Calculated properties

With ωB97M-V//r2SCAN+rVV10 with a CCSD(T) cluster correction, we obtain for the etch step (*O)2Si(OH)2 + FNO(g) → (*O)2SiF(OH) + OH(NO)(g) (FNO replacing OH) on α-quartz SiO2(0001) with 9.7 geminal silanols per nm² (1.44 nm² cell) (remark: r2SCAN+rVV10 missed its lab check on barriers; a lower path may exist) an activation barrier (from the adsorbed state) of 0.69 eV, a transition-state energy (relative to the separated reactants) of 0.40 eV, a reverse barrier (from the adsorbed products) of 1.04 eV and an overall barrier (largest rise from any state to a later one, desorption included) of 0.71 eV.
Calculations on the etch step H2O2(g) → H2O (near the surface, with no covalent bond to it) + O (on its neighbour Si and a further Si), with the surface's Si-Si parted (the first reaction of H2O2 near the Si-Si back bond of (*Ge)(*Si)(*SiH)SiH; Ge in place of one of the site's Si neighbours) on Si(100)(2×1)-H, one H atop each dimer atom (surface unit cell of 1.18 nm²) with r2SCAN+rVV10 (remark: this method missed its lab check on barriers; another bond may react more easily) yield an activation barrier (from the adsorbed state) of 0.75 eV, a transition-state energy (relative to the separated reactants) of 0.46 eV, a reverse barrier of 5.40 eV and an overall barrier (largest rise from any state to a later one) of 0.75 eV.